First-principles data

ferroelectric NbLiO3 in R3c | GGA-PBEsol | harmonic average of the effective mass of holes over crystal directions 1.859 m_0
hexagonal SnCsP in P63mc | GGA-PBEsol | harmonic average of the effective mass of holes over crystal directions 0.335 m_0
wurtzite CdTe in P63mc | LDA | harmonic average of the effective mass of holes over crystal directions 0.110 m_0; vs experiment: CdTe (zincblende, F-43m): hole mass 0.66 m_e
rhombohedral MoSTe in R3m | LDA | harmonic average of the effective mass of holes over crystal directions 0.943 m_0
GeSnO4 in P21/m | GGA-PBEsol (remark: doubtful) | harmonic average of the effective mass of holes over crystal directions 2.148 m_0
CdZnSeS in P-4m2, 4 + 4 superlattice | r²SCAN | harmonic average of the effective mass of holes over crystal directions 0.373 m_0
KLiNb2O6 in R3 | GGA-PBE (remark: doubtful) | harmonic average of the effective mass of holes over crystal directions 2.336 m_0
BaPbHf2O6 in P4/mmm | r²SCAN (remark: doubtful) | harmonic average of the effective mass of holes over crystal directions 1.545 m_0
trigonal Zn2Cd2Se2TeS in P3m1, 2 + 2 superlattice | GGA-PBEsol | harmonic average of the effective mass of holes over crystal directions 0.202 m_0
monoclinic Ge4S2TeSe in Pm, 3 + 3 superlattice | GGA-PBEsol (remark: doubtful: the gap is so narrow that the bands may be inverted) | harmonic average of the effective mass of holes over crystal directions 0.112 m_0
orthorhombic LaTeBr in Pnma | GGA-PBEsol | harmonic average of the effective mass of holes over crystal directions 0.505 m_0
monoclinic Al3P2As in Cm | GGA-PBEsol | harmonic average of the effective mass of holes over crystal directions 0.360 m_0